LAK run on NiRhTa6 (Pm-3) (remark: doubtful: it includes the strain energy of another functional's geometry) finished: E_form = -0.2 eV atom⁻¹
DFT (PBEsol) run on V7W2Mo2 (C2/m) finished: E_form = -0.1 eV atom⁻¹
DFT (r2SCAN) run on Ag6Al4CuNi5 (Fmm2) finished: E_form = -0.1 eV atom⁻¹
AM05 run on Al2GaRhSc3Sn2 (Amm2) (remark: doubtful: it includes the strain energy of another functional's geometry) finished: E_form = -0.7 eV atom⁻¹
DFT (PBEsol) run on HfNTi2 (Cmmm) finished: E_form = -1.1 eV atom⁻¹
DFT (PBEsol) run on In4GaPSb4 (Cm) finished: E_form = -0.1 eV atom⁻¹
PET-OMat-S+D3(BJ) (machine-learned potential) run on TlCl2Br (Cm) finished: E_form = -0.9 eV atom⁻¹
DFT (PBEsol) run on Al3Co3Li3Nb2Ta (Cc) finished: E_form = -0.2 eV atom⁻¹